Calculated properties

rev-vdW-DF2//r2SCAN+rVV10 gives the reaction Hf(MeCp)2Me(OMe) → C14H19HfO* + H* (by C-H scission; Hf(MeCp)2Me(OMe) = methoxo(methyl)bis(methylcyclopentadienyl)hafnium) at a full inhibitor layer of trimethoxy(propyl)silane (bound by Si(nPr)(OMe)3 → SiC5H13O2* + CH2O* + ½ H2; 2.0 per nm²) on W(110) (clean surface) (cell footprint 1.48 nm²) (remark: not checked against measurements; the reference layer relaxed to a lower form) a TS energy relative to separated reactants of 1.06 eV, a transition-state energy relative to the adsorbed state of 2.08 eV and a ΔE_TS = E_TS(with inhibitor) − E_TS(without inhibitor), best site on each surface of 3.46 eV.
RPBE//rev-vdW-DF2 gives the reaction Ni(EtCp)* → Ni* + (EtCp)* on Al/Ni-terminated NiAl(110) (remark: this method puts whole depositions too far uphill) a surface reaction energy ΔE, each adsorbate in its own cell of 1.81 eV.
rev-vdW-DF2 gives Mo(110) with adsorbed SiHF₃ (remark: this method missed its lab check on binding energies; some starts fell apart, so it may be short-lived) a free energy of adsorption with harmonic vibrational contributions at 200 °C and 10 Pa of 0.88 eV, a free energy of adsorption with harmonic vibrational contributions at 300 °C and 10 Pa of 1.09 eV and a free energy of adsorption with harmonic vibrational contributions at 400 °C and 10 Pa of 1.30 eV.
DFT-r2SCAN gives oxygen interstitial (O_i) in a-InGaZnO₄ quenched at a rate of 270 K/ps (charge -1, with O bonded to Zn at 1.91 Å, In at 2.15 Å) (remark: a learned potential made the glass) a QTAIM charge of that O atom of -0.78 e.
one-shot HSE06 on r2SCAN+rVV10 orbitals and geometries gives a free-standing (110) film of 4 cation layers cut from α-PbO2-type (Pbcn) GeO2 (indexed on a 4.3 × 5.3 × 4.8 Å cell, bare) (remark: not checked against measurements; the k-mesh can miss a band edge) a depth of the bulk conduction band minimum below the mean vacuum level of the two faces of 5.21 eV.
DFT-HSE06 predicts that the F–F complex (F_O–F_O) in α-quartz SiO₂ (charge +1, spin 1/2, about C1 symmetry, nucleus: F with 1 Si at 1.59 Å, part of the defect, 2.68 Å from the atom with the most spin) (remark: this charge is never the stable one; in a test radical the isotropic part was over 25% off the all-electron value) has a ¹⁹F isotropic hfc constant of 493 MHz and a ¹⁹F axial hyperfine parameter (A∥ − a_iso)/2 of 171 MHz.
optB88-vdW//rev-vdW-DF2 predicts that the reaction SiI4* → SiI3* + I* on Si-terminated ZrSi2(021) (axes c < a < b) (remark: not checked against measurements) has a surface reaction energy ΔE, each adsorbate in its own cell of -1.13 eV.
r2SCAN+rVV10 predicts that the reaction Ru(EtCp)2 → Ru(EtCp)* + EtCp* (Ru(EtCp)2 = bis(ethylcyclopentadienyl)ruthenium) at a full inhibitor layer of bis(dimethylamino)dimethylsilane (bound by SiMe2(NMe2)2 → SiC6H17N2* + ½ H2; 0.7 per nm²) on Co(0001) (clean surface) (cell footprint 1.47 nm²) (remark: not checked against measurements; from a constrained structure, not a true saddle; the inhibitors move aside, over an unknown barrier) has a TS energy relative to separated reactants of -0.56 eV and a ΔE_TS = E_TS(with inhibitor) − E_TS(without inhibitor), best site on each surface of 0.06 eV.